Computed values

CuAl3 [P4/mmm] by MACE-MPA-0 (machine-learned potential) => bulk modulus 99 GPa
tetragonal WSi2 by PBE => bulk modulus 219 GPa [experiment: bulk modulus = 222 GPa]